GGA-PBE gives Mn5FeSn2 (space group Amm2) (-2.4% biaxial strain in the (010) plane) a unit cell dimension a of 4.198 Å, a cell parameter along the b axis of 5.572 Å, a c-axis lattice parameter of 9.190 Å, a crystal density of 8.776 g/cm³, an avg. NN distance rNN of 2.500 Å and a min. Fe–1NN distance of 2.433 Å.
GGA-PBEsol predicts that Ir1 Pt7 (space group Cmmm) (ε_biax = -1.5% in the (001) plane) has a unit cell dimension a of 5.449 Å, a cell parameter along the b axis of 10.88 Å, a c-axis lattice parameter of 3.981 Å, a crystal density of 21.93 g/cm³, an avg. NN distance rNN of 2.702 Å and a min. Pt–1NN distance of 2.695 Å.
GGA-PBE gives Ca5Ni2Zn (space group I4/mcm) a unit cell dimension a of 7.613 Å and a c-axis lattice parameter of 14.62 Å.
GGA-PBE gives Bi1 Li1 O6 Ti2 (space group P4/mmm) a unit cell dimension a of 3.873 Å, a c-axis lattice parameter of 7.829 Å, a crystal density of 5.764 g/cm³ and an avg. NN distance rNN of 2.087 Å.